Calculated properties

| crystal | symmetry | theory | remark | polycrystalline longitudinal elastic wave velocity vl [km s⁻¹] | polycrystalline shear wave velocity [km s⁻¹] | Debye temperature (elastic) [K] | experiment |
|---|---|---|---|---|---|---|---|
| YNbO4 | I41/amd | PBEsol | - | 6.370 | 2.999 | 413.4 | - |
| LaLuTa2O8 (lanthanum lutetium tantalum oxide) | C2 | PBEsol | - | 5.296 | 2.783 | 398.1 | - |
| Na2In3Br4Cl | C2/m | PBEsol | - | 2.591 | 1.322 | 141.9 | - |
| Rb2HgZnF6 (rubidium mercury zinc fluoride) | Fm-3m | PET-MAD-S 1.6 (machine-learned potential) | - | 4.185 | 2.033 | 269.8 | - |
| Sr2TiAlO6 (strontium titanium aluminum oxide) | Fm-3m | MACE-MPA-0 (machine-learned potential) | - | 7.220 | 3.954 | 576.4 | - |
| ZnSbTe | Pmn21 | PBEsol | - | 3.300 | 1.547 | 176.0 | - |
| Sr-Mg-Ag-Al compound SrMgAgAl2 | Imm2 | PBEsol | - | 4.743 | 2.588 | 303.0 | - |
| MgCdZnTe2Se | C2 | HSE06 | - | 3.709 | 1.877 | 200.9 | - |
| Ta-Co-Rh compound Ta3Co3Rh2 | Amm2 | PBEsol | - | 5.082 | 2.381 | 333.8 | - |
| Ca-Cd-Ru-Zn compound Ca3CdRu2Zn6 | R3m | PBEsol | - | 4.548 | 2.391 | 306.8 | - |
| Gd3CuAg2O6 | C2/m | HSE06 | - | 4.725 | 2.155 | 281.6 | - |
| CsRbV2P4 | F-43m | PET-MAD-S 1.6 (machine-learned potential) | - | 4.194 | 0.754 | 80.63 | - |
| Sn4O | Pm-3m | MACE-MPA-0 (machine-learned potential) | - | 3.424 | 1.280 | 151.9 | - |
| CaMg2Se2S | Imm2 | PBEsol | - | 5.571 | 3.244 | 388.0 | - |
| Ti-Ir-In compound TiIr2In | I4/mmm | PBEsol | - | 4.994 | 2.615 | 349.7 | - |
| Mg3Pd6AgAu2 | C2/m | PBEsol | - | 4.374 | 2.114 | 283.8 | - |
| Mg-Hf-Ag compound MgHfAg2 | Fm-3m | PET-OMAD-S (machine-learned potential) | - | 3.928 | 1.931 | 245.5 | - |
| Pt4Sn3SiS4 | P1 | PBEsol | - | 4.835 | 2.638 | 332.3 | - |
| CaCdBi2S4Br2 | C2/m | PBEsol | - | 3.374 | 1.808 | 204.4 | - |
| CsNa2SbSe3S | Cm | PBEsol | - | 2.686 | 1.399 | 147.2 | - |
| KNa2Bi | Fm-3m | PET-OMat-S (machine-learned potential) | - | 2.704 | 1.560 | 162.9 | - |
| KAg2Sb | Fm-3m | PET-OMat-S (machine-learned potential) | - | 2.594 | 0.818 | 95.56 | - |
| Ta2Ru6AlZn3 | I4mm | PBEsol | - | 5.593 | 2.952 | 407.8 | - |
| V-Cr-Mo compound V10CrMo | C2/m | PBEsol | doubtful: it relaxed to a cell whose proportions differ from the given one's by over 8% | 6.168 | 2.485 | 356.7 | - |
| Li2V2Se5S | P1 | PBEsol | doubtful: it relaxed to a cell whose proportions differ from the given one's by over 8% | 2.640 | 1.173 | 137.5 | - |
| BaSrMg4Cu4 | Cmmm | HSE06 | - | 3.752 | 1.915 | 222.4 | - |
| Pt-Ag compound Pt7Ag | Fm-3m | PET-OMat-S (machine-learned potential) | - | 3.916 | 1.691 | 226.9 | - |
| Cu-Ag compound Cu7Ag | Fm-3m | EAM (force field) | - | 3.942 | 1.519 | 220.1 | - |
| rock-salt AgCl | Fm-3m | PBEsol | - | 3.385 | 1.149 | 142.9 | longitudinal speed of sound 3.114 km/s (rock salt, 295 K, Hill average of single-crystal elastic constants, ultrasonic pulse), transverse speed of sound 1.206 km/s (rock salt, 300 K, Hill average of single-crystal constants, ultrasonic pulse), Debye temperature 183 K |
| Ba-Ca-Zn-Sn compound BaCaZnSn | F-43m | PBEsol | - | 3.497 | 2.041 | 216.3 | - |
| Na2PdH6 (sodium palladium hydride) | Fm-3m | PET-MAD-S 1.6 (machine-learned potential) | - | 4.275 | 2.749 | 407.2 | - |
| CaLa2O4 (calcium lanthanum oxide) | Fd-3m | SevenNet-l3i5+D3(BJ) (machine-learned potential) | - | 5.393 | 2.726 | 344.8 | - |